Calculated properties

r²SCAN predicts that InP (F-43m) (in compression along [110], other stresses relaxed) has a minimum phonon frequency over q-points commensurate with a small supercell at a compressive strain of 12% (excluding acoustic modes at Γ, imaginary given as negative) of 1.36 THz. r²SCAN predicts that GaAs (F-43m) (under a constant hydrostatic tension of 2 GPa, in tension along [100], other stresses relaxed, stress and strain counted from the hydrostatic state) has a frequency of the softest non-translational phonon mode in a small supercell under 27.5% tensile strain (negative values denote imaginary modes) of 1.56 THz. r²SCAN gives CoSi2 (Fm-3m) (fluorite-type structure, under a constant hydrostatic tension of 2 GPa, in tension along [100], other stresses relaxed, stress and strain counted from the hydrostatic state) (remark: run without spin, though a magnetic state lies lower at the highest stress; past the first instability in r2SCAN) a frequency of the softest non-translational phonon mode in a small supercell under 15% tensile strain (negative values denote imaginary modes) of -0.83 THz, a frequency of the softest non-translational phonon mode in a small supercell under 17.5% tensile strain (negative values denote imaginary modes) of -1.45 THz, a frequency of the softest non-translational phonon mode in a small supercell under 20% tensile strain (negative values denote imaginary modes) of -1.73 THz, a frequency of the softest non-translational phonon mode in a small supercell under 30% tensile strain (negative values denote imaginary modes) of -2.00 THz and a frequency of the softest non-translational phonon mode in a small supercell under 47.5% tensile strain (negative values denote imaginary modes) of -5.66 THz. r²SCAN gives Rh (Fm3̄m) (stretched along [111] with all other stress components relaxed to a constant 8 GPa hydrostatic pressure, stress and strain in excess of their hydrostatic values) (remark: run without spin, though a magnetic state lies lower at the highest stress; past the first instability in r2SCAN) a frequency of the softest non-translational phonon mode in a small supercell under 10% tensile strain (negative values denote imaginary modes) of -0.97 THz and a frequency of the softest non-translational phonon mode in a small supercell under 17.5% tensile strain (negative values denote imaginary modes) of -3.32 THz. r²SCAN predicts that NiAl (Pm3̄m) (stretched along [100] with all other stress components relaxed to a constant 8 GPa hydrostatic pressure, stress and strain in excess of their hydrostatic values) has a frequency of the softest non-translational phonon mode in a small supercell under 35% tensile strain (negative values denote imaginary modes) of 2.72 THz and a frequency of the softest non-translational phonon mode in a small supercell under 37.5% tensile strain (negative values denote imaginary modes) of 2.28 THz. r²SCAN gives C (Fd3̄m) (strained along the (110) plane normal, no lateral cell relaxation) a frequency of the softest non-translational phonon mode in a small supercell under 12% tensile strain (negative values denote imaginary modes) of 17.20 THz and a frequency of the softest non-translational phonon mode in a small supercell under 18% tensile strain (negative values denote imaginary modes) of 13.17 THz. r²SCAN predicts that Al (Fm-3m) (under a constant hydrostatic tension of 2 GPa, in tension along [100], other stresses relaxed, stress and strain counted from the hydrostatic state) has a frequency of the softest non-translational phonon mode in a small supercell under 15% tensile strain (negative values denote imaginary modes) of 1.61 THz and a frequency of the softest non-translational phonon mode in a small supercell under 17.5% tensile strain (negative values denote imaginary modes) of 0.51 THz. r²SCAN predicts that GaN (P6₃mc) (wurtzite, uniaxial compression along [0001], all other stress components relaxed) has a minimum phonon frequency over q-points commensurate with a small supercell at a compressive strain of 12% (excluding acoustic modes at Γ, imaginary given as negative) of 3.60 THz. PBEsol predicts that Co (P6₃/mmc) (stretched along [21̄1̄0] with all other stress components relaxed to a constant 4 GPa hydrostatic pressure, stress and strain in excess of their hydrostatic values) has a frequency of the softest non-translational phonon mode in a small supercell under 7.5% tensile strain (negative values denote imaginary modes) of 3.36 THz. r²SCAN predicts that NiSi (Pnma) (MnP-type structure, axes b < a < c, in tension along [100], other stresses relaxed) has a frequency of the softest non-translational phonon mode in a small supercell under 3.8% tensile strain (negative values denote imaginary modes) of 3.88 THz. r²SCAN gives LiNbO3 (R3c) (LiNbO3-type structure, in compression along [0001], other stresses relaxed) (remark: past the first instability in r2SCAN) a minimum phonon frequency over q-points commensurate with a small supercell at a compressive strain of 18% (excluding acoustic modes at Γ, imaginary given as negative) of 3.69 THz, a minimum phonon frequency over q-points commensurate with a small supercell at a compressive strain of 20% (excluding acoustic modes at Γ, imaginary given as negative) of 3.07 THz, a minimum phonon frequency over q-points commensurate with a small supercell at a compressive strain of 22% (excluding acoustic modes at Γ, imaginary given as negative) of 2.19 THz and a minimum phonon frequency over q-points commensurate with a small supercell at a compressive strain of 28.5% (excluding acoustic modes at Γ, imaginary given as negative) of -3.54 THz. r²SCAN gives NbAl3 (I4/mmm) (D022 structure, in tension along [110], other stresses relaxed) a frequency of the softest non-translational phonon mode in a small supercell under 17.5% tensile strain (negative values denote imaginary modes) of 0.93 THz. r²SCAN gives Ga₂O₃ (C2/m) (β-gallia type, b < c < a setting, β = 104°, biaxially strained with εxx = εyy ≥ 0 and σzz = 0, z normal to (100)) (remark: past the first instability in r2SCAN) a min. phonon freq. (8% biaxial strain, small-supercell q-points, excl. Γ acoustic modes, imaginary if < 0) of 1.03 THz. r²SCAN predicts that W (Im3̄m) ((112)[1̄1̄1] shear at a constant hydrostatic pressure of 4 GPa, other stress components relaxed, stress and strain relative to the hydrostatic state) has a min. phonon freq. (17.5% shear strain, small-supercell q-points, excl. Γ acoustic modes, imaginary if < 0) of 2.63 THz. r²SCAN gives MgO (Fm-3m) (in shear on (001) along [110], other stresses relaxed) a min. phonon freq. (21% shear strain, small-supercell q-points, excl. Γ acoustic modes, imaginary if < 0) of 4.64 THz. r²SCAN gives RuAl (Pm3̄m) (compressive loading in the [111] direction, uniaxial stress state) a minimum phonon frequency over q-points commensurate with a small supercell at a compressive strain of 8% (excluding acoustic modes at Γ, imaginary given as negative) of 2.50 THz and a minimum phonon frequency over q-points commensurate with a small supercell at a compressive strain of 10% (excluding acoustic modes at Γ, imaginary given as negative) of 1.73 THz. r²SCAN predicts that WSi2 (I4/mmm) (C11b structure, in shear on (110) along [1-11], other stresses relaxed) has a min. phonon freq. (21% shear strain, small-supercell q-points, excl. Γ acoustic modes, imaginary if < 0) of 0.32 THz. r²SCAN predicts that ZrN (Fm3̄m) (shear plane (111), shear direction [112̄], remaining stresses zero) has a min. phonon freq. (21% shear strain, small-supercell q-points, excl. Γ acoustic modes, imaginary if < 0) of 2.09 THz and a min. phonon freq. (24.5% shear strain, small-supercell q-points, excl. Γ acoustic modes, imaginary if < 0) of 1.38 THz. r²SCAN predicts that MoSi2 (I4/mmm) (C11b structure, in compression along [110], other stresses relaxed) (remark: past the first instability in r2SCAN) has a minimum phonon frequency over q-points commensurate with a small supercell at a compressive strain of 16% (excluding acoustic modes at Γ, imaginary given as negative) of -3.34 THz. PBEsol gives Fe (Im-3m) (in tension along [111], other stresses relaxed) (remark: past the first instability in PBEsol) a frequency of the softest non-translational phonon mode in a small supercell under 25% tensile strain (negative values denote imaginary modes) of 2.88 THz. r²SCAN predicts that Ag (Fm3̄m) (tensile loading in the [110] direction, uniaxial stress state) has a frequency of the softest non-translational phonon mode in a small supercell under 6.2% tensile strain (negative values denote imaginary modes) of 1.07 THz. r²SCAN predicts that Ru (P63/mmc) (under a constant hydrostatic pressure of 4 GPa, in tension along [0001], other stresses relaxed, stress and strain counted from the hydrostatic state) (remark: past the first instability in r2SCAN) has a frequency of the softest non-translational phonon mode in a small supercell under 10% tensile strain (negative values denote imaginary modes) of -2.92 THz and a frequency of the softest non-translational phonon mode in a small supercell under 15% tensile strain (negative values denote imaginary modes) of -4.62 THz. r²SCAN gives TiN (Fm-3m) (under a constant hydrostatic tension of 2 GPa, in tension along [111], other stresses relaxed, stress and strain counted from the hydrostatic state) (remark: past the first instability in r2SCAN) a frequency of the softest non-translational phonon mode in a small supercell under 15% tensile strain (negative values denote imaginary modes) of -1.22 THz, a frequency of the softest non-translational phonon mode in a small supercell under 22.5% tensile strain (negative values denote imaginary modes) of -5.20 THz and a frequency of the softest non-translational phonon mode in a small supercell under 35% tensile strain (negative values denote imaginary modes) of -13.06 THz. r²SCAN predicts that Si₃N₄ (P6₃/m) (β-Si₃N₄ prototype, balanced biaxial tensile strain in (0001), Poisson relaxation allowed along the normal) has a min. phonon freq. (12% biaxial strain, small-supercell q-points, excl. Γ acoustic modes, imaginary if < 0) of 5.69 THz. r²SCAN gives TaN (P6̄m2) (WC-type, [0001] tension under a constant hydrostatic pressure of 4 GPa, other stress components relaxed, stress and strain relative to the hydrostatic state) (remark: past the first instability in r2SCAN) a frequency of the softest non-translational phonon mode in a small supercell under 17.5% tensile strain (negative values denote imaginary modes) of -5.82 THz and a frequency of the softest non-translational phonon mode in a small supercell under 27.5% tensile strain (negative values denote imaginary modes) of -14.11 THz. r²SCAN gives GaP (F-43m) (in tension along [100], other stresses relaxed) a frequency of the softest non-translational phonon mode in a small supercell under 30% tensile strain (negative values denote imaginary modes) of 2.05 THz. r²SCAN gives Ir (Fm3̄m) (tensile loading in the [100] direction, uniaxial stress state) (remark: past the first instability in r2SCAN) a frequency of the softest non-translational phonon mode in a small supercell under 12.5% tensile strain (negative values denote imaginary modes) of -1.88 THz, a frequency of the softest non-translational phonon mode in a small supercell under 15% tensile strain (negative values denote imaginary modes) of -2.80 THz and a frequency of the softest non-translational phonon mode in a small supercell under 17.5% tensile strain (negative values denote imaginary modes) of -3.34 THz. r²SCAN predicts that ZnO (P6₃mc) (wurtzite, (0001)[11̄00] shear, all other stress components relaxed) has a min. phonon freq. (31.5% shear strain, small-supercell q-points, excl. Γ acoustic modes, imaginary if < 0) of 1.21 THz. r²SCAN gives ZrB₂ (P6/mmm) (AlB₂-type, (112̄0)[0001] shear, other stress components relaxed) (remark: past the first instability in r2SCAN) a min. phonon freq. (24.5% shear strain, small-supercell q-points, excl. Γ acoustic modes, imaginary if < 0) of -1.73 THz. r²SCAN gives LiTaO3 (R3c) (LiNbO3-type structure, in shear on (0001) along [-1100], other stresses relaxed) a min. phonon freq. (10.5% shear strain, small-supercell q-points, excl. Γ acoustic modes, imaginary if < 0) of 3.13 THz and a min. phonon freq. (14% shear strain, small-supercell q-points, excl. Γ acoustic modes, imaginary if < 0) of 2.82 THz. r²SCAN gives Pt (Fm3̄m) (shear plane (110), shear direction [001], remaining stresses zero) (remark: a lower, probably false magnetic state was set aside; past the first instability in r2SCAN) a min. phonon freq. (7% shear strain, small-supercell q-points, excl. Γ acoustic modes, imaginary if < 0) of 1.57 THz and a min. phonon freq. (12.2% shear strain, small-supercell q-points, excl. Γ acoustic modes, imaginary if < 0) of 1.07 THz. r²SCAN gives Ta (Im3̄m) (strained along the (110) plane normal, no lateral cell relaxation) a frequency of the softest non-translational phonon mode in a small supercell under 6% tensile strain (negative values denote imaginary modes) of 0.82 THz.